r2SCAN+rVV10 predicts that orthorhombic C12H22N4O2 in Fdd2, #43 has a mean Bader basin volume (C) of 8.3 Å³, a mean Bader basin volume (H) of 6.5 Å³, a mean Bader basin volume (O) of 16.9 Å³ and a mean Bader basin volume (N) of 13.0 Å³. r²SCAN gives orthorhombic Ti3CAs in Cmcm, #63 a mean Bader basin volume (Ti) of 10.6 Å³, a mean Bader basin volume (C) of 13.7 Å³ and a mean Bader basin volume (As) of 22.9 Å³. r²SCAN gives SrMgNi2In4 in Amm2 a mean Bader basin volume (Sr) of 18.3 Å³, a mean Bader basin volume (Mg) of 8.4 Å³, a mean Bader basin volume (Ni) of 19.6 Å³ and a mean Bader basin volume (In) of 25.7 Å³. r²SCAN predicts that tetragonal Ag3Mg2Ca in P4/mmm, #123 has a mean Bader basin volume (Ca) of 14.7 Å³, a mean Bader basin volume (Mg) of 6.7 Å³ and a mean Bader basin volume (Ag) of 31.3 Å³.